Simulation summary

adsorbate-free Cu(100) surface, ordered monolayer of the phosphonic acid C11H25O3P (R-PO(OH)2 → RPO3H* + ½ H2, R = undecyl)
functional: optB88-vdW on rev-vdW-DF2 geometries
remark: not checked against measurements; a small difference, which magnifies errors
energy change per molecule added on taking the packing density from 3.94 to 4.51 per nm² (negative if energy is released): -4.1 eV

amorphous Al2O3 film surface with an areal OH density of 7.2/nm², inhibitor layer of methoxytrimethylsilane (bound by SiMe3(OMe) + H* → SiC3H9* + CH4O), 1.11 nm² cell
functional: optB88-vdW//r2SCAN+rVV10
remark: r2SCAN+rVV10 missed its lab check on layers' densities and losses; one patch of a glass that a learned potential made; sensitive to the site; the slab has a lower form; this layer may not form
mean reaction energy of the molecules added between 0 and 0.9 per nm²: -0.57 eV
mean reaction energy of the molecules added between 0.9 and 1.8 per nm²: -0.66 eV
mean reaction energy of the molecules added between 1.8 and 2.7 per nm²: -0.52 eV
mean reaction energy of the molecules added between 2.7 and 3.6 per nm²: 0.14 eV

bare Ru(0001), inhibitor layer of trimethylamine (bound by NMe3 → C3H8N* + ½ H2), 1.57 nm² cell
functional: optB88-vdW//r2SCAN+rVV10
remark: r2SCAN+rVV10 missed its lab check on layers' densities and losses
mean reaction energy of the molecules added between 0 and 0.6 per nm²: -1.06 eV
mean reaction energy of the molecules added between 0.6 and 1.3 per nm²: -0.91 eV
mean reaction energy of the molecules added between 1.3 and 1.9 per nm²: -0.84 eV
mean reaction energy of the molecules added between 1.9 and 2.5 per nm²: -0.67 eV
mean reaction energy of the molecules added between 2.5 and 3.2 per nm²: -0.14 eV

bare wurtzite ZnO(10-10), ordered monolayer of the thiol C4H10S (R-SH → RS* + H*, R = butyl, H* on a surface anion)
functional: r2SCAN+rVV10 on rev-vdW-DF2 geometries
remark: not checked against measurements; a small difference, which magnifies errors
energy change per molecule added on taking the packing density from 2.98 to 3.98 per nm² (negative if energy is released): -2.0 eV
energy change per molecule added on taking the packing density from 3.98 to 4.47 per nm² (negative if energy is released): -1.4 eV

pristine (100) surface of TiN, inhibitor layer of methanesulfonic acid (bound by MeSO3H → CH3SO3* + ½ H2), 1.78 nm² cell
functional: rev-vdW-DF2//r2SCAN+rVV10
remark: r2SCAN+rVV10 missed its lab check on layers' densities and losses
mean reaction energy of the molecules added between 0 and 0.6 per nm²: -2.67 eV
mean reaction energy of the molecules added between 0.6 and 1.1 per nm²: -2.71 eV
mean reaction energy of the molecules added between 1.1 and 1.7 per nm²: -2.73 eV
mean reaction energy of the molecules added between 1.7 and 2.2 per nm²: -2.64 eV
mean reaction energy of the molecules added between 2.2 and 3.4 per nm²: -2.57 eV
mean reaction energy of the molecules added between 3.4 and 3.9 per nm²: -2.53 eV

adsorbate-free W(110) surface, ordered monolayer of the carboxylic acid C9H18O2 (R-COOH → RCOO* + ½ H2, R = octyl)
functional: rev-vdW-DF2
remark: not checked against measurements; a small difference, which magnifies errors; at one density or more, a carboxylate has bent over, and binds through its carbon too
energy change per molecule added on taking the packing density from 3.54 to 4.04 per nm² (negative if energy is released): -1.6 eV
energy change per molecule added on taking the packing density from 4.04 to 4.72 per nm² (negative if energy is released): -3.0 eV

NH2/NH3-terminated AlN(0001), with NH2 on 3/4 and NH3 on 1/4 of the topmost Al atoms, inhibitor layer of butylphosphonic acid (bound by BuPO3H2 → PC4H10O3* + H*), 1.00 nm² cell
functional: r2SCAN+rVV10
remark: this method missed its lab check on layers' densities and losses; the polar slab has an unscreened field; this layer may not form
mean reaction energy of the molecules added between 0 and 1 per nm²: -1.61 eV
mean reaction energy of the molecules added between 1 and 2 per nm²: -1.84 eV
mean reaction energy of the molecules added between 2 and 3 per nm²: -1.59 eV
mean reaction energy of the molecules added between 3 and 4 per nm²: -1.54 eV
mean reaction energy of the molecules added between 4 and 5 per nm²: -0.79 eV

clean (-111) surface of monoclinic HfO2, ordered monolayer of the thiol C2H6S (R-SH → RS* + H*, R = ethyl, H* on a surface anion)
functional: BEEF-vdW on rev-vdW-DF2 geometries
remark: not checked against measurements; a small difference, which magnifies errors; at one density or more, protons moved, so the layer isn't quite the equation's product
energy change per molecule added on taking the packing density from 2.29 to 4.58 per nm² (negative if energy is released): -0.6 eV

Mo(110) (clean surface), inhibitor layer of phenol (bound by phenol → C6H5O* + ½ H2), 1.54 nm² cell
functional: RPBE//r2SCAN+rVV10
remark: r2SCAN+rVV10 missed its lab check on layers' densities and losses; its electronic state is in doubt
mean reaction energy of the molecules added between 2.6 and 3.3 per nm²: 0.87 eV

amorphous Si3N4 with 4.3 NH2 and 4.3 NH per nm², inhibitor layer of butanoic acid (bound by nPrCOOH + NH2* → C4H7O2* + NH3), 1.16 nm² cell
functional: optB88-vdW//r2SCAN+rVV10
remark: r2SCAN+rVV10 missed its lab check on layers' densities and losses; one patch of a glass that a learned potential made; the slab has a lower form
mean reaction energy of the molecules added between 0 and 0.9 per nm²: -0.98 eV
mean reaction energy of the molecules added between 0.9 and 1.7 per nm²: -0.79 eV
mean reaction energy of the molecules added between 1.7 and 2.6 per nm²: -0.79 eV
mean reaction energy of the molecules added between 2.6 and 3.4 per nm²: -0.60 eV
mean reaction energy of the molecules added between 3.4 and 4.3 per nm²: -0.76 eV

adsorbate-free Co(0001) surface, ordered monolayer of the alkyne C14H26 (R-C≡CH → RCC* + ½ H2, R = dodecyl)
functional: optB88-vdW on rev-vdW-DF2 geometries
remark: not checked against measurements; a small difference, which magnifies errors
energy change per molecule added on taking the packing density from 3.81 to 4.76 per nm² (negative if energy is released): -3.3 eV
energy change per molecule added on taking the packing density from 4.76 to 5.44 per nm² (negative if energy is released): -2.4 eV

amorphous SiO2 film surface with an areal OH density of 4.1/nm², inhibitor layer of pyridine (bound by pyridine → pyridine*), 1.45 nm² cell
functional: ωB97M-V//r2SCAN+rVV10
remark: r2SCAN+rVV10 missed its lab check on layers' densities and losses; one patch of a glass that a learned potential made; the slab has a lower form; this layer may not form
mean reaction energy of the molecules added between 0 and 0.7 per nm²: -1.12 eV
mean reaction energy of the molecules added between 0.7 and 1.4 per nm²: -0.88 eV

bare rutile TiO2(110), ordered monolayer of the phosphonic acid C8H19O3P (R-PO(OH)2 → RPO3H* + H*, R = octyl, H* on a surface anion)
functional: rev-vdW-DF2
remark: not checked against measurements; sensitive to the slab's thickness; a small difference, which magnifies errors; at one density or more, not every molecule is bonded to the surface; at one density or more, protons moved, so the layer isn't quite the equation's product
energy change per molecule added on taking the packing density from 3.49 to 5.23 per nm² (negative if energy is released): -1.5 eV

clean (001) surface of monoclinic WO3, ordered monolayer of the carboxylic acid C13H26O2 (R-COOH → RCOO* + H*, R = dodecyl, H* on a surface anion)
functional: optB88-vdW on rev-vdW-DF2 geometries
remark: not checked against measurements; a small difference, which magnifies errors; at one density or more, protons moved, so the layer isn't quite the equation's product
energy change per molecule added on taking the packing density from 1.84 to 3.69 per nm² (negative if energy is released): -2.9 eV

pristine (111) face of Cu2O, ordered monolayer of the carboxylic acid C9H18O2 (R-COOH → RCOO* + H*, R = octyl, H* on a surface anion)
functional: r2SCAN+rVV10 on rev-vdW-DF2 geometries
remark: not checked against measurements; a non-stoichiometric surface may be more stable; a small difference, which magnifies errors; at one density or more, not every molecule is bonded to the surface; at one density or more, protons moved, so the layer isn't quite the equation's product; at one density or more, includes a rearrangement of the surface
energy change per molecule added on taking the packing density from 3.23 to 4.84 per nm² (negative if energy is released): -1.7 eV

adsorbate-free Au(111) surface, ordered monolayer of the thiol C12H26S (R-SH → RS* + ½ H2, R = dodecyl)
functional: r2SCAN+rVV10 on rev-vdW-DF2 geometries
remark: not checked against measurements; without the metal adatoms that real thiolates bind; without the herringbone reconstruction; a small difference, which magnifies errors
energy change per molecule added on taking the packing density from 3.92 to 4.58 per nm² (negative if energy is released): -1.7 eV
energy change per molecule added on taking the packing density from 4.58 to 5.49 per nm² (negative if energy is released): -0.6 eV